{"formula": "lone Co adatom on the Cu-alloyed Al(111) surface, with Cu in 25% of top-layer sites", "xc": "r²SCAN+rVV10", "remark": "a lower site may have been missed; the adatom is metastable, as it's lower once it enters or rearranges the surface; functionals disagree on its spin; the added element's arrangement is assumed", "nearest Al neighbor distance at the minimum-energy binding site [angstrom]": 2.39, "vertical distance above the outermost atom of the clean surface, at the minimum-energy site [angstrom]": 1.76, "abs(μ_spin) on the adatom (Hirshfeld, lowest site) [μB]": 1.91}
{"formula": "isolated Ag adatom on the bare RuAl(110) surface", "xc": "rev-vdW-DF2", "d_min(adatom–Al) at the saddle point of the lowest-energy hopping path [angstrom]": 2.57, "hTS of the easiest hop (zero at the clean surface's outermost atom) [angstrom]": 2.17, "q_Bader at the saddle point of the easiest hop [e]": -0.22, "absolute Hirshfeld spin moment of the adatom at the saddle point of the easiest hop [μB]": 0.00}